Computed values

Task: estimate the PET-OMat-S (machine-learned potential) result for AsFe₆Ge in R-3m, no. 166.
Answer: min. optical phonon freq. at Γ (imag. as negative) 125.2 cm⁻¹